First-principles data

crystal; system; theory; remark; quadrupole coupling eQVzz/h of ²⁵Mg [MHz]; net spin on the atom (in its Voronoi cell) [electrons]
magnesium monoxide (MgO); (Na_Mg + H_i) complex, charge -1, spin 1/2, about C3v symmetry, nucleus: Mg with 6 O at 2.05 to 2.14 Å, 3.45 Å from the atom with the most spin, mean of 6 alike; r2SCAN on HSE06 geometries; this charge is never the stable one; -2.67; 0.002